Simulation summary

Cu4PtTa (F-43m, no. 216), copper-site nickel (NiCu), 6.25% Ni substitution
functional: HISS
remark: doubtful: the average over energy may be far from the value at the Fermi level itself, and can even change the other way
density of states within about 0.4 eV of the Fermi energy: 0.310 states/eV per atom

Ba2I6KTl (R3, no. 146), neutral vacancy on the barium sublattice (VBa) (site 1 of 2), cell size N_atoms = 30
functional: r²SCAN
calculated widest band gap in the vicinity of the Fermi level: 3.605 eV
calculated energy of the lowest unoccupied state relative to the highest occupied state: 0.116 eV

AsNi5Zn2 (I4/mmm, no. 139)
functional: HSE
calculated E_gap: 0.0 eV

Ge4Mo3Si4W (Immm, no. 71)
functional: GGA-PBEsol
formation energy per atom: -0.3 eV per atom